First-principles data

| compound | symmetry | system | theory | result |
|---|---|---|---|---|
| CoSn2 | I4/mcm | Zn substituting for Co, 1 in 8 | HSE06 | density of states within about 0.4 eV of the Fermi level 0.353 states/eV per atom |
| WCo$_2$Pt | I-4m2, tetragonal | neutral W monovacancy, supercell of 36 atoms | BEEF-vdW | density of states within about 0.4 eV of the Fermi level 0.930 states/eV per atom; spin polarisation near the Fermi level -38.70 %; net spin moment of the cell 17.12 μB; largest spin moment on one atom 1.327 μB |
| Fe$_2$Co$_5$Ni$_3$ | P3m1, trigonal | - | v2-sregTM | density of states within about 0.4 eV of the Fermi level 1.058 states/eV per atom; spin polarisation near the Fermi level -56.24 %; largest spin moment on one atom 2.446 μB |
| GeSbTe$_3$ | - | two-dimensional structure | HISS | density of states within about 0.4 eV of the Fermi level 0.399 states/eV per atom |
| YSi$_3$ | I4/mmm, tetragonal | Yb-on-Y substitution (site 1 of 2), 1 out of 8 | PBEsol+U+SOC | density of states within about 0.4 eV of the Fermi level 0.359 states/eV per atom |
| TiPdIn | P6$_3$/mmc, hexagonal | neutral N interstitial defect, supercell of 36 atoms | HISS | density of states within about 0.4 eV of the Fermi level 0.428 states/eV per atom |
| Ti$_2$Ni$_9$Sb | P4/mmm, tetragonal | - | LDA | density of states within about 0.4 eV of the Fermi level 0.490 states/eV per atom |
| Ti$_6$CuTeSe | P-6, hexagonal | - | HSEsol+SOC | density of states within about 0.4 eV of the Fermi level 0.456 states/eV per atom |